Computed values

BaSiN2 (Cmce, no. 64), temperature: 300, mass of: Ba, mass: 40.1; Boltzmann equation in r2SCAN, with Ba's mass set to 40.1; orientation-averaged phonon thermal conductivity at 300 K from the Boltzmann transport equation using r²SCAN and a modified mass for one element: 9.54 W/m-K; lattice thermal conductivity along the most conductive direction at 300 K (BTE, r2SCAN, atomic mass of one element changed): 12.10 W/m-K; smallest principal component of the lattice thermal conductivity tensor at 300 K from the Boltzmann transport equation with r²SCAN and a modified mass for one element: 5.59 W/m-K; κ_lat anisotropy ratio (max/min) at 300 K from the r2SCAN phonon BTE with mass substitution on a single element: 2.17; mean phonon thermal conductivity of the isotopically pure crystal at 300 K from the Boltzmann transport equation in r2SCAN, with the mass of one element altered: 9.59 W/m-K; average frequency-normalised phonon broadening at 300 K from Boltzmann transport in r2SCAN with a modified mass for one element: 1.14 %